According to r2SCAN meta-GGA, an Au-for-Ag substitution (Au_Ag) in AgPdLa₂Ge₂ [#187] (Au doping level: 11.1%) has a lattice constant a of 4.418 Å, a lattice constant c of 8.433 Å, a mean distance from the doped site to its 3 nearest neighbours of 2.543 Å and a change in volume per atom of -0.087 %.

At the DFT (PBEsol) level, a film, in (110) orientation, of AgYMg₂ (ca. 7 Å thick) shows a density of states within about 0.2 eV of the Fermi level of 0.885 states/eV per atom.

At the r2SCAN meta-GGA level, a (1 1 0)-oriented Mo₂V surface [#63] (12.0 Å thick film) shows a mean distance to the nearest neighbour of 2.545 Å, a distance between the film's outermost nuclei of 11.08 Å and a shortest distance between two atoms of 2.332 Å.

According to r2SCAN meta-GGA, a (101) film of V5W4Ru (about 9 Å thick ({510} on the underlying cubic axes), with Ta for the outermost V) has a density of states within about 0.2 eV of the Fermi level of 0.826 states/eV per atom.

At the r2SCAN meta-GGA level, a film, in (010) orientation, of Ga₆NiCo₅ (≈12-Å-thick layer, film plane {110} in the underlying cubic frame, outermost Co exchanged for Rh) shows a work function of 4.7 eV.

At the r2SCAN meta-GGA level, Zn8S4Se3Te [Pmm2] shows a lattice constant a of 3.953 Å, a lattice constant b of 15.81 Å and a lattice constant c of 5.571 Å.

At the HSE06 hybrid DFT level, a Rh-for-Al substitution (Rh_Al) in chalcopyrite AlCuTe₂ (sublattice concentration 1/8) (remark: doubtful: it includes the strain energy of another functional's geometry) shows a substitution energy of 2.2 eV.

According to DFT (PBEsol), CaP₂ [#11] (remark: doubtful: the cells may differ in a second way, such as a distortion that only some of them made, so their differences needn't come from the stated change) has a shear modulus (Hill average) of 26.27 GPa and a Young's modulus (Hill average) of 68.12 GPa.

At the HSE06 hybrid DFT level, a (0 1 0)-oriented PtLaMg₂ surface [#63] (10.3 Å thick film) (remark: doubtful: it includes the strain energy of another functional's geometry) shows a surface energy of 0.9 J/m².

At the HSE06 hybrid DFT level, I substituting for Te in PdTe2 [P-3m1] (16.7% I) shows a density of states within about 0.4 eV of the Fermi level of 0.435 states/eV per atom.

At the SOGGA level, a Cl-for-S substitution (Cl_S) (3-fold site) in Chevrel-phase Mo₆KS₈ (sublattice concentration 1/16) shows a density of states within about 0.4 eV of the Fermi level of 0.524 states/eV per atom.

According to DFT (PBEsol), AuAg₃S₂ [#72] (remark: doubtful: it relaxed to a cell whose proportions differ from the given one's by over 8%; without LO-TO splitting) has a highest zone-center phonon frequency of 287 cm⁻¹.

At the OFR2 level, neutral H in an interstitial position (Hᵢ) in ordered Hf₀.₇₅Zr₀.₂₅Ru [#47] (simulation box of 32 atoms) shows a density of states within about 0.4 eV of the Fermi level of 0.358 states/eV per atom.

At the DFT (PBEsol) level, the (10-10) surface of Zr2Ge [P-62m] (6.4 Å film) shows a density of states within about 0.2 eV of the Fermi level of 1.567 states/eV per atom.

At the r2SCAN meta-GGA level, a neutral Ge-on-Co antisite in Co2GaGe [Fm-3m] (32-atom cell, from the pure elements) (remark: doubtful) shows a formation energy of 3.3 eV.

At the TM level, a Fe-for-Ni substitution (Fe_Ni) in NiCdRb₂F₆ [#225] (sublattice concentration 1/4) (remark: not the ground state) shows a net spin moment of the cell of 10 μB and a largest spin moment on one atom of 3.741 μB.

According to r2SCAN meta-GGA, Sc₅N₄ [#166] has a lattice constant a of 3.203 Å and a lattice constant c of 39.29 Å.

At the HSE06 hybrid DFT level, a neutral P self-interstitial (Pᵢ) in Pt₂YBaP₂ [#164] (24 atoms per supercell, pure elements as reference) (remark: doubtful: it includes the strain energy of another functional's geometry) shows a formation energy of 1.8 eV.

According to PET-OMat-S (machine-learned potential), a Sn-for-Cu substitution (Sn_Cu) in CdCu₂SiS₄ [#31] (sublattice concentration 1/8) has a substitution energy of 1.7 eV.

At the MACE-MPA-0+D3(BJ) (machine-learned potential) level, Li substituting for Sn in 2H-SnS2 [P-3m1] (1 in 9) shows a substitution energy of 1.5 eV.

According to DFT (PBEsol), a film, in (001) orientation, of CoCr₃ (thickness ≈ 8 Å, indexed as {110} in the underlying cubic cell) (remark: doubtful) has a net magnetic moment of 0.5 μB per atom.

According to PET-OMat-S+D3(BJ) (machine-learned potential), a neutral P-on-Cd antisite in Li4CdP2 [R-3m] (28-atom cell, from the pure elements) has a formation energy of 0.4 eV.

According to DFT (PBEsol), a (1 1 0)-oriented VZr₄CN₄ surface [#107] (6.8 Å thick film) has a net magnetic moment of 0.1 μB per atom.

According to DFT (PBEsol), a neutral Rh-on-Si antisite in IrRhCuSi [F-43m] (32-atom cell) has a density of states within about 0.4 eV of the Fermi level of 0.625 states/eV per atom.